Calculated properties

Compound & Space group & Case & Method & Remark & Result \\
\hline
ditantalum silicide & I4/mcm, #140 & Pt-for-Si substitution, 1-in-8 replacement & r2SCAN & - & substitutional energy 0.39 eV \\
PdCuSn$_2$ (11-20) surface & P-3m1, #164 & t$_{film}$ = 4.1 Å & HSE06 & doubtful & vacuum work function 4.44 eV \\